Calculations on SiH3CH3* → CH3* + SiH3* on PF3-precovered (4.3 nm⁻²) Co/Si-terminated CoSi(100) (surface cell area 1.17 nm²) with rev-vdW-DF2 yield a r(C···Si) of the scissile bond in the transition structure of 2.35 angstrom, an absolute value of the transition-state imaginary frequency, frozen slab of 103 cm-1, a net Bader charge of the adsorbate at the transition state of -0.10 e and a ΔZPE‡ (forward) of -0.05 eV.
With r2SCAN+rVV10, we obtain for HfO2 (polar orthorhombic Pca2₁) doped with Er on 6.25% of the cation sublattice and charge-balanced by vacancies on 1.56% of O sites (Hf30Er2O63 SQS (one configuration), (001) film strained biaxially by +2%, collective polarization reversal with role reversal of polar and spacer layers) a mean anion shift relative to the cation sublattice of 0.495 angstrom and an anion effective charge Z_eff averaged over its displacement of -1.86 e.
Calculations on O interstitial migration in WN (tungsten mononitride) (space group Pm-3m, No. 221) (in its equilibrium configuration O kicks out a host N atom and occupies its site) with RPBE + harmonic transition-state theory on rescaled r2SCAN geometries and vibrations (remark: not checked against measurements; the lowest interstitial has a host atom off its site, which may take a high barrier to reach; in the undisturbed crystal it would dissolve less, bind to vacancies much more strongly and perhaps move faster; the barrier for three-dimensional diffusion is at rougher settings; one hop wasn't confirmed by a DFT saddle, so a barrier may be higher; a lower path may have been missed; reaching this path from the most stable site may cost more) yield a common logarithm of the diffusion constant in m² s⁻¹ at 100 °C of -78.8, a common logarithm of the diffusion constant in m² s⁻¹ at 400 °C of -46.7, a common logarithm of the diffusion constant in m² s⁻¹ at 800 °C of -31.9, an Arrhenius activation energy E_a of diffusion at 400 °C of 5.33 eV and a log₁₀ of the diffusivity prefactor in m²/s at 400 °C of -6.8.
Calculations on the reaction SiHBr* → SiH* + Br* on Si-terminated HfSi(210) (axes b < c < a) with r2SCAN+rVV10//rev-vdW-DF2 (remark: not checked against measurements) yield a surface reaction energy ΔE, each adsorbate in its own cell of -0.12 eV.
With r²SCAN, we obtain for C-doped AlAs (F-43m, 3.4×10²⁰ cm⁻³, 1.56% of As sites substituted) (periodically repeated neutral dopants, lattice constants fixed at the undoped r2SCAN values, no SOC) (remark: not checked against measurements) a Fermi energy below the valence band edge for jellium doping of the pure host to the same hole density of 0.090 eV.
Calculations on C on Al's site next to Y on Al's site in alpha-Al2O3 (space group R-3c) (charge +2, spin 1/2, about C1 symmetry, nucleus: C with 3 O at 1.29 to 1.30 Å, part of the defect, 2.99 Å from the atom with the most spin) with PBEsol on HSE06 geometries yield a carbon-13 contact hyperfine coupling of -0.09 MHz, an axial component b of the carbon-13 hyperfine tensor (A∥ = a + 2b) of 0.47 MHz and a Voronoi spin population of the atom of 0.000 electrons.
Calculations on an O atom (bonded to 2 In and 1 Ga; 2.01 Å from the defect) at interstitial H (charge +1; as a hydroxyl; nearest metals Ga at 2.3 Å, Ga at 2.6 Å, In at 2.6 Å, In at 3.0 Å and Ga at 3.0 Å) in amorphous In-Ga-Zn-O (In:Ga:Zn = 2:3:1) with r²SCAN (remark: such values missed their lab check; a learned potential made the glass) yield a ¹⁷O quadrupole coupling C_Q (eQV_zz/h) of 5.29 MHz and a η (EFG) of 0.29.
With r2SCAN+rVV10, we obtain for OH on S's site in free-standing monolayer PdS2 (pentagonal) (remark: a lower bound, as the guest's own compounds aren't counted; not checked against measurements) a charge-neutral formation energy, S-rich limit, with O2 and H2 molecules as the O and H references of -0.36 eV and a charge-neutral formation energy, Pd-rich limit, with O2 and H2 molecules as the O and H references of -0.68 eV.
Calculations on an O atom (of a hydroxyl; neighbours Zn at 1.99 Å (which has 4 O), In at 2.30 Å (6 O), In at 2.46 Å (6 O); H at 0.983 Å; 0.98 Å from the defect) at interstitial H (charge +1; as a hydroxyl; nearest metals Zn at 2.4 Å, Zn at 2.6 Å, In at 2.7 Å, In at 2.9 Å and In at 2.9 Å) in amorphous oxide of In and Zn in the atomic ratio 2:1 (broadening = 1 eV, energy calibrated to expt. ZnO peak) with LAK with a full core hole on r2SCAN geometries (remark: such values missed their lab check; a learned potential made the glass) yield an O K-edge XANES onset energy at σ = 0.25 Mb of 533.26 eV, a center of gravity of the O K-edge absorption from 528 to 548 eV of 539.26 eV, a X-ray absorption peak energy E_p (O K edge, 1st of 4 peaks) of 535.1 eV, an absorption peak position E_peak at the O K edge (peak 2 of 4) of 536.9 eV, an energy position of peak 3 of 4 in the O K-edge absorption spectrum of 538.9 eV and an O K-edge NEXAFS peak position (4th of 4) of 543.6 eV.
With HISS, we obtain for a Si dangling bond (backed by three Si, a centre of the Pb family) with added Cl near the interface of SiO2 on Si0.75Ge0.25(110) coherently strained to Si (0.8 Å deep in Si0.75Ge0.25, measured from interface 2) (remark: one site in one model; shallow levels aren't counted; a lower structure may be missing) a lowest-energy charge state over the entire Si0.75Ge0.25 bandgap of 0.00 e.
With r2SCAN on HSE06 geometries, we obtain for the Ca_Ga-In_Ga associate in monoclinic gallium oxide (charge +1, spin 1, on the Ga site with 6 O at a mean 2.00 Å and the Ga site with 6 O at a mean 2.00 Å, about C1 symmetry, nucleus: O with 2 Ga at 1.91 to 2.08 Å and 1 Ca at 2.32 Å, with the most spin) an eQV_zz/h at the ¹⁷O nucleus of -11.6 MHz and a Voronoi spin population of the atom of 0.729 electrons.
With binary-encounter-Bethe (BEB) theory on G0W0 levels//ωB97X-D3(BJ), we obtain for gaseous SiBrI3 (name: bromotriiodosilane) (remark: not checked against measurements) an ionization rate constant K_iz for Maxwellian electrons at T_e = 2 eV of 1.1e-15 m³/s, an ionization rate constant K_iz for Maxwellian electrons at T_e = 3 eV of 8.2e-15 m³/s, an ionization rate constant K_iz for Maxwellian electrons at T_e = 5 eV of 4.7e-14 m³/s and an ionization rate constant K_iz for Maxwellian electrons at T_e = 10 eV of 2.1e-13 m³/s.
Calculations on the recoil ejection of HfF from the surface of rearranged form of amorphous HfO2 with F, then modified (O replaced by 2 F: 1.7 per nm²) (kick along the outward normal to the group HfF as a whole, which has 1 Hf-O and 6 Hf-F bonds to the surface and whose Hf lies 1.76 Å below the highest atom, 1.19 nm² cell at 0 K) with r²SCAN (remark: not checked against measurements; a learned potential made the glass) yield an energy to remove a neutral HfF fragment to infinity without any relaxation of 21.89 eV.
Calculations on the band of the bend of SiH bonded to Cl and two Rh (the higher in wavenumber of 2 such; one mode per cell) at the reacting site before the step SiH2Cl* → SiH2* + Cl* (earlier: SiH2Cl2 dissociates at its bond to Cl) on pristine Rh(111) slab (cell area 1.0 nm²) with r2SCAN+rVV10 (remark: such values missed their lab check in r2SCAN+rVV10) yield a harmonic vibrational frequency of 746 cm-1 and a harmonic frequency ω of the deuterated analog (D for H) of 541 cm-1.
Calculations on an O atom (bonded to 1 Al at 1.70 Å and 1 Hf at 1.90 Å with an angle of 148°; 5.2 Å from the defect's centre; 0.6 Å into the amorphous Al2O3 from the interface) at interstitial H (charge -1; 0.1 Å into the amorphous HfO2 from the interface) in a stack of amorphous HfO2 on amorphous Al2O3 with PBEsol ΔSCF on HSE06 geometries (remark: atoms' shifts narrowly missed their lab check; one small model of the interface; includes a wider rearrangement of the stack) yield an O 1s binding energy shift relative to the average inside the defect-free amorphous Al2O3 of -0.74 eV, an O 1s binding energy shift due to initial-state effects, relative to the line averaged over the interior of the amorphous Al2O3 before the defect is introduced of -0.34 eV and a screening contribution to the O 1s binding-energy shift with respect to the average inside the a-Al2O3 without the defect of -0.40 eV.
With HSE06 on r2SCAN geometries, we obtain for an H atom (neighbours Zn at 1.67 Å (which has 3 O), Zn at 1.69 Å (3 O); nearest O at 2.79 and 2.87 Å) at an O vacancy holding one H (charge 0; as H on metal; the missing O was bonded to 1 Ga and 2 Zn; nearest metals Ga at 1.8 Å, Zn at 1.9 Å, Zn at 1.9 Å, Zn at 3.2 Å and Zn at 3.3 Å) in amorphous Ga-Zn oxide (Ga:Zn = 1:5) (remark: a learned potential made the glass; it may ionize in a larger cell; this form is never the stable one in HSE06) an integrated s spin density within the atom's PAW sphere of 0.032 electrons.
Calculations on SiH2I2 at the Si-terminated (111) surface of CoSi2 precovered by 1.3 iPr-amd per nm² (1.49 nm² cell, iPr-amd: N,N'-diisopropylacetamidinate) with r2SCAN+rVV10//rev-vdW-DF2 (remark: the same calculation in rev-vdW-DF2 missed its lab check on clean surfaces; the clean surface's cell may differ in width) yield a ΔΔE_ads vs. clean surface (positive = weaker binding) of 0.00 eV.
With DD-r2SCAN, we obtain for the Ga_Zn-V_Zn associate in InGaZnO4 (IGZO) (space group P2/m, No. 10) (ordered cations, spin moment of 1 μB in the 0 charge state and 0 μB in the -1 charge state) (remark: one charge is never the lowest (negative U); such values missed their lab check) a FWHM at 0 K of the luminescence from electron capture by a centre of charge 0 of 0.52 eV.
With optB86b-vdW on r2SCAN geometries, we obtain for Cd on Mo's site in MoC (space group P-6m2) (rich limits set by the pure elements or spontaneous vacancies, ignoring other compounds) (remark: not checked against measurements) a solution energy of Cd under Mo-rich conditions, relative to bulk Cd of 5.34 eV and a solution energy of Cd under C-rich conditions, relative to bulk Cd of 4.89 eV.
Calculations on the reaction RhCl3* → RhCl2* + Cl* on Si-terminated MnP-type RhSi(011) (axes b < a < c) precovered with 20.2 Rh per nm² (1.58 nm² cell) with optB88-vdW//rev-vdW-DF2 (remark: the same calculation in rev-vdW-DF2 missed its lab check on clean surfaces' barriers; the saddle is mainly another motion than the bond's breaking) yield an energy of the activated complex relative to the reactant in the gas phase of -5.92 eV.
With r²SCAN, we obtain for the B_Ga-H_i associate in GaAs (gallium arsenide) (charge +1, Cs symmetry, local vibrational mode: the highest of 6, mainly a stretch of As-H) (remark: the structure may be metastable in r2SCAN) a mode kinetic energy fraction on the defect H of 0.99 and an angle of the mode eigenvector to a ⟨111⟩ axis at the defect's hydrogen atom of 3 °.
With r2SCAN+rVV10, we obtain for OH adsorbed on the bare (100) facet of Ni (intact molecule, surface coverage 1.04 nm^-2) a surface deformation energy of 0.10 eV, a ΔE_def of the adsorbate of 0.01 eV, an adsorbate-surface interaction energy relative to the deformed fragments of -4.16 eV, a nonlocal dispersion contribution to the adsorption energy of -0.14 eV, a ΔZPVE upon adsorption of 0.13 eV and an ω_max of the adsorbate (harmonic) of 3733 cm-1.
Calculations on randomly distributed Cu_Al substitutional defects in Al (aluminum) (space group Fm-3m, No. 225) (N_defects/N_sites = 25.0/100) with r2SCAN on PBEsol geometries yield an approx. Al share of PDOS(E_F) of 51 % and an approx. Cu share of PDOS(E_F) of 49 %.
With RPBE on rescaled r2SCAN geometries, we obtain for cleavage through a sheet of Ge on Cu sites in the (100) plane of Cu (space group Fm-3m) (3.92 Ge per nm² or 1 per 4 primitive cells of the plane, neutral cell, cut between atomic planes 1.79 Å apart) (remark: not checked against measurements) a relaxed work of separation W_sep (both surfaces combined) of 2.14 J/m^2.